Computed values

HfZr3O8 (P-4m2), +1.6% uniaxial strain along [110] by DFT (r2SCAN) → energy relative to the unstrained cell 3.727 meV/atom, uniaxial stress, positive in tension 6.965 GPa
ordered Sn0.375Ge0.625 (#156), uniaxially strained by +2% along [1-100], zero transverse strain by DFT-PBE → energy relative to the unstrained cell 2.869 meV/atom, uniaxial stress, positive in tension 1.761 GPa
Ge3Si (P-3m1), -0.8% uniaxial strain along [0001] by DFT-PBE → energy relative to the unstrained cell 0.688 meV/atom, uniaxial stress, positive in tension -1.212 GPa
ordered Ge0.25Si0.75 (#160), +2% biaxial strain in (0001), no Poisson relaxation by GFN1-xTB (tight binding) → energy relative to the unstrained cell 10.25 meV/atom, mean in-plane stress, positive in tension 3.417 GPa
cubic BaSnO3 (Pm-3m), +1.5% biaxial strain in the (111) plane by PET-MAD-S 1.6 (machine-learned potential) → energy relative to the unstrained cell 6.152 meV/atom, mean in-plane stress, positive in tension 4.581 GPa
VTa3O10 (#6), under biaxial strain of -0.75% in the (100) plane by DFT-PBEsol → energy relative to the unstrained cell 2.017 meV/atom, mean in-plane stress, positive in tension -3.252 GPa
CsMn2P2 (I4/mmm), -0.8% biaxial strain in the (001) plane by MACE-MPA-0 (machine-learned potential) → energy relative to the unstrained cell 1.017 meV/atom, mean in-plane stress, positive in tension -0.956 GPa
Zn4S3O (#156), under biaxial strain of -1% in the (0001) plane by PBE+D3(BJ) → energy relative to the unstrained cell 1.697 meV/atom, mean in-plane stress, positive in tension -1.308 GPa
wurtzite ZnS (#186), under biaxial strain of -1.2% in the (11-20) plane by PET-OMat-S (machine-learned potential) → energy relative to the unstrained cell 2.529 meV/atom, mean in-plane stress, positive in tension -1.621 GPa
ordered Cd0.875Hg0.125S (#8), under biaxial strain of -2% in the (010) plane by CHGNet 0.3.0+D3(BJ) (machine-learned potential) → energy relative to the unstrained cell 3.119 meV/atom, mean in-plane stress, positive in tension -0.882 GPa
PtRhMo2 (#25), under biaxial strain of +0.8% in the (100) plane by MACE-MPA-0 (machine-learned potential) → energy relative to the unstrained cell 2.433 meV/atom, mean in-plane stress, positive in tension 3.234 GPa
vacancy-ordered double perovskite Cs2SnCl6 (Fm-3m), +1.5% biaxial strain in the (001) plane, other dimensions held by AM05 → energy relative to the unstrained cell 0.459 meV/atom, mean in-plane stress, positive in tension 0.232 GPa
ZnSe (#129), under biaxial strain of -1.5% in the (001) plane by PBEsol+D3(BJ)-ATM → energy relative to the unstrained cell 2.309 meV/atom, mean in-plane stress, positive in tension -1.247 GPa
ordered In0.2Ga0.8N (#160), strained +3% in shear between [11-20] and [1-100] by PET-OMAD-S (machine-learned potential) → energy relative to the unstrained cell 3.278 meV/atom, shear stress 2.865 GPa
CuAu-I ordered In0.5Ga0.5As (#115), under biaxial strain of -0.8% in the (001) plane by DFT-PBEsol → energy relative to the unstrained cell 0.953 meV/atom, mean in-plane stress, positive in tension -0.731 GPa
CrCo2CuO4 (#12), +1% biaxial strain in (001), no Poisson relaxation by PET-OMat-S (machine-learned potential) → energy relative to the unstrained cell 2.712 meV/atom, mean in-plane stress, positive in tension 4.132 GPa
ordered In0.75Ga0.25P0.5As0.5 (#8), ε_[010] = -1%, uniaxial by MACE-MPA-0 (machine-learned potential) → energy relative to the unstrained cell 0.601 meV/atom, uniaxial stress, positive in tension -0.725 GPa
4H-SiC (P63mc), +2% uniaxial strain along [11-20], other dimensions held by DFT-PBEsol → energy relative to the unstrained cell 5.666 meV/atom, uniaxial stress, positive in tension 9.395 GPa
PdAu (R-3m), +1.5% biaxial strain in the (0001) plane by EAM (force field) → energy relative to the unstrained cell 4.508 meV/atom, mean in-plane stress, positive in tension 2.931 GPa
ordered Mg0.75Zn0.25O (#65), uniaxially strained by +1.5% along [100], zero transverse strain by DFT-PBE → energy relative to the unstrained cell 1.813 meV/atom, uniaxial stress, positive in tension 4.286 GPa
Tl5Te3 (I4/mcm), -2% biaxial strain in the (100) plane by PET-OMat-S (machine-learned potential) → energy relative to the unstrained cell 3.616 meV/atom, mean in-plane stress, positive in tension -0.899 GPa
rocksalt SrTe, uniaxially strained by +2.4% along [001], zero transverse strain by SevenNet-0 (machine-learned potential) → energy relative to the unstrained cell 3.582 meV/atom, uniaxial stress, positive in tension 1.195 GPa
ordered Si0.5Ge0.25Sn0.25 (#160), ε_[1-100] = +0.8%, uniaxial by PET-MAD-S 1.6 (machine-learned potential) → energy relative to the unstrained cell 0.406 meV/atom, uniaxial stress, positive in tension 0.700 GPa
VMnC2 (#187), ε_[0001] = -3%, uniaxial by MACE-MPA-0 (machine-learned potential) → energy relative to the unstrained cell 10.36 meV/atom, uniaxial stress, positive in tension -12.99 GPa